Computed values

orthorhombic ZrRhPdPt (Pmmm) | GGA-PBEsol | E_f -0.89 eV/atom
GeC2O4 (C2/c) | r2SCAN+rVV10 | E_f -1.17 eV/atom
tetragonal AgSbF4 (P4/mmm) | LAK | E_f -2.16 eV/atom
triclinic TaVZr2Se8 (P-1) | r²SCAN (remark: doubtful: it includes the strain energy of another functional's geometry) | E_f -1.22 eV/atom
Ni2AgCu6Sn3 (Imm2) | SevenNet-0 (machine-learned potential) | E_f -0.02 eV/atom
Ba2MnZnO2SeS (P3m1) | HSE | E_f -1.98 eV/atom
tetragonal Cu2Sn3ZnO6 (P4mm) | r²SCAN (remark: doubtful: it includes the strain energy of another functional's geometry) | E_f -1.05 eV/atom
Zr2S3Se (Cm) | optB86b-vdW (remark: doubtful: it includes the strain energy of another functional's geometry) | E_f -1.35 eV/atom
tetragonal Zr3Ni4 (I4/mmm) | GGA-PBEsol | E_f -0.32 eV/atom
C6H8N3S5Re (P-1) | rVV10 | E_f -0.19 eV/atom
rhombohedral SnCdTe2 (R3m) | r²SCAN | E_f -0.26 eV/atom
cubic Zr2Pt6B (Fm-3m) | HSE (remark: doubtful: it includes the strain energy of another functional's geometry) | E_f -0.89 eV/atom
trigonal In3AlGa2P3Sb3 (P31c) | PET-MAD-S 1.6 (machine-learned potential) | E_f -0.30 eV/atom
orthorhombic Ni4HfSi3 (Cmm2) | HSE (remark: doubtful: it relaxed to a cell whose proportions differ from the given one's by over 8%) | E_f -0.40 eV/atom
trigonal HfTiVTe6 (P3m1) | TM (remark: doubtful: it includes the strain energy of another functional's geometry) | E_f -0.65 eV/atom
cubic TaNbNiAl (F-43m) | r²SCAN | E_f 0.05 eV/atom
InGeSb (R3m) | GGA-PBEsol | E_f 0.07 eV/atom
monoclinic InGa3Te2Se2 (Cm) | rev-vdW-DF2 | E_f -0.38 eV/atom
tetragonal Zn6CTeCl6 (P4/mmm) | r²SCAN | E_f -0.51 eV/atom
rhombohedral Au2AlFeO4 (R-3m) | GGA-PBEsol (remark: doubtful) | E_f -1.38 eV/atom
ZnMnF6 (P312) | GGA-PBEsol | E_f -2.31 eV/atom
tetragonal AgCu3Ga3 (I4mm) | MACE-MPA-0 (machine-learned potential) | E_f -0.02 eV/atom
cubic UPd4Al (F-43m) | MACE-MPA-0 (machine-learned potential) | E_f -0.38 eV/atom
rhombohedral PdAuSn6 (R-3) | r2SCAN+rVV10 (remark: doubtful: it includes the strain energy of another functional's geometry) | E_f -0.08 eV/atom